First-principles data

Within r2SCAN+rVV10, C12H16N2O4 (P2_1/c) is found to have a mean Bader charge (C) of 0.38 e, a mean Bader charge (H) of 0.19 e, a mean Bader charge (O) of -1.23 e and a mean Bader charge (N) of -1.32 e.
Within r2SCAN meta-GGA, Fe5RuAl6 (P2/m) is found to have a mean Bader charge (Fe) of -1.43 e, a mean Bader charge (Ru) of -3.24 e and a mean Bader charge (Al) of 1.73 e.
FeSc4Br5 (P4_2/nnm) was studied in r2SCAN+rVV10, where its mean Bader charge (Fe) equals -2.29 e, its mean Bader charge (Sc) equals 1.52 e and its mean Bader charge (Br) equals -0.75 e.
C8H14ClN3O4S (P2_1) was studied in r2SCAN+rVV10, where its mean Bader charge (C) equals 0.67 e, its mean Bader charge (H) equals 0.30 e, its mean Bader charge (O) equals -1.20 e, its mean Bader charge (N) equals -1.33 e, its mean Bader charge (S) equals 0.01 e and its mean Bader charge (Cl) equals -0.76 e.
Within r2SCAN meta-GGA, Y2Ni4ZnGe3 (P-4m2) is found to have a mean Bader charge (Y) of 1.76 e, a mean Bader charge (Ni) of -0.53 e, a mean Bader charge (Zn) of -0.01 e and a mean Bader charge (Ge) of -0.47 e.
Within r2SCAN meta-GGA, RaTiGe3O9 (P-6c2) is found to have a mean Bader charge (Ra) of 1.75 e, a mean Bader charge (Ti) of 2.44 e, a mean Bader charge (Ge) of 2.50 e and a mean Bader charge (O) of -1.30 e.
Within r2SCAN meta-GGA, Ba3Mg2Ag4 (C2/m) is found to have a mean Bader charge (Ba) of 1.16 e, a mean Bader charge (Mg) of 1.02 e and a mean Bader charge (Ag) of -1.38 e.
Within r2SCAN meta-GGA, Zr3Fe4Ge2Si2 (Immm) is found to have a mean Bader charge (Zr) of 1.54 e, a mean Bader charge (Fe) of -0.18 e, a mean Bader charge (Ge) of -1.23 e and a mean Bader charge (Si) of -0.73 e.
Ag3RuF7 (Cm) was studied in r2SCAN meta-GGA, where its mean Bader charge (Ag) equals 0.83 e, its mean Bader charge (Ru) equals 2.07 e and its mean Bader charge (F) equals -0.65 e.
Within r2SCAN meta-GGA, CaAuZn2 (Cmcm) is found to have a mean Bader charge (Ca) of 1.42 e, a mean Bader charge (Au) of -1.27 e and a mean Bader charge (Zn) of -0.08 e.
NaBaIrH6 (F-43m) was studied in r2SCAN meta-GGA, where its mean Bader charge (Na) equals 0.87 e, its mean Bader charge (Ba) equals 1.49 e, its mean Bader charge (Ir) equals 0.02 e and its mean Bader charge (H) equals -0.40 e.
Within r2SCAN meta-GGA, Y2Ge3 (P4/mbm) is found to have a mean Bader charge (Y) of 1.61 e and a mean Bader charge (Ge) of -1.08 e.
Within r2SCAN meta-GGA, MnGa4 (Im-3m) is found to have a mean Bader charge (Mn) of 0.02 e and a mean Bader charge (Ga) of -0.01 e.
Within r2SCAN meta-GGA, RhCuGe (P4/nmm) is found to have a mean Bader charge (Rh) of -0.30 e, a mean Bader charge (Cu) of 0.07 e and a mean Bader charge (Ge) of 0.23 e.
TmNiGe2 (Cmcm) was studied in r2SCAN meta-GGA, where its mean Bader charge (Tm) equals 1.66 e, its mean Bader charge (Ni) equals -0.61 e and its mean Bader charge (Ge) equals -0.52 e.
Within r2SCAN+rVV10, C13H11N3OS (P-1) is found to have a mean Bader charge (C) of 0.21 e, a mean Bader charge (H) of 0.12 e, a mean Bader charge (O) of -1.14 e, a mean Bader charge (N) of -0.97 e and a mean Bader charge (S) of 0.00 e.
La2RhSi (Amm2) was studied in r2SCAN meta-GGA, where its mean Bader charge (La) equals 1.28 e, its mean Bader charge (Rh) equals -1.46 e and its mean Bader charge (Si) equals -1.11 e.
C12H10CuIN4 (P-1) was studied in r2SCAN+rVV10, where its mean Bader charge (Cu) equals 0.59 e, its mean Bader charge (C) equals 0.36 e, its mean Bader charge (N) equals -1.34 e, its mean Bader charge (H) equals 0.11 e and its mean Bader charge (I) equals -0.66 e.
Within r2SCAN meta-GGA, Pd3Zn2Al2 (R-3m) is found to have a mean Bader charge (Pd) of -1.46 e, a mean Bader charge (Zn) of 0.34 e and a mean Bader charge (Al) of 1.84 e.
Co3Al (Cmcm) was studied in r2SCAN meta-GGA, where its mean Bader charge (Co) equals -0.63 e and its mean Bader charge (Al) equals 1.90 e.
YbAuIn (P-62m) was studied in r2SCAN meta-GGA, where its mean Bader charge (Yb) equals 1.42 e, its mean Bader charge (Au) equals -1.46 e and its mean Bader charge (In) equals 0.03 e.
Sr8AsP3Br4 (R-3m) was studied in r2SCAN+rVV10, where its mean Bader charge (Sr) equals 1.46 e, its mean Bader charge (As) equals -2.01 e, its mean Bader charge (P) equals -2.04 e and its mean Bader charge (Br) equals -0.88 e.
Ce (Cmcm) was studied in r2SCAN meta-GGA, where its mean Bader charge (Ce) equals 0.00 e.
Cu2MnGaSe4 (I-4) was studied in r2SCAN meta-GGA, where its mean Bader charge (Cu) equals 0.47 e, its mean Bader charge (Mn) equals 1.11 e, its mean Bader charge (Ga) equals 1.06 e and its mean Bader charge (Se) equals -0.78 e.